Simulation summary

PBEsol + spin-orbit coupling predicts that ThSi (Pnma) has an a-axis plasma energy of 2.1 eV, a plasma frequency along the b axis of 2.5 eV and an ωp (E ∥ c) of 2.7 eV.

PBEsol + spin-orbit coupling predicts that Sn2Rh2La (P4/nmm, no. 129) has a plasma energy ħω_p of 3.8 eV, a vF,rms of 0.42 ×10⁶ m/s, a logarithmic average phonon frequency ω_log of 8.7 meV, a root-mean-square phonon energy ħω_2 weighted by electron–phonon coupling of 12 meV, an electron-phonon coupling constant λ times mean square phonon energy of 84 meV² and an energy below which phonons contribute 50% of the EPC constant λ of 8.3 meV.